Sn at the [11̄0] Σ19 (116) symmetric tilt grain boundary in bcc Mo, segregation site: most open Mo, boundary area per solute atom = 0.61 nm²
functional: r2SCAN
remark: this method missed its lab check
E_seg relative to a substitutional site in bulk Mo (negative if bound): -1.16 eV